formula, symmetry, system, method, result
Mg3Cd3S5Se, Pm, "neutral Mg vacancy (site 1 of 3), 24-atom cell", r²SCAN, average outward displacement of the defect's nearest neighbors 0.081 Å; maximum host-atom displacement 0.354 Å
Cd5Mg2STe6, Cm, "point defect Se(Te) (site 5 of 6), 1/12 substitution", HSE, theoretical largest energy gap near the Fermi level 1.671 eV; theoretical energy gap between occupied and unoccupied states 1.671 eV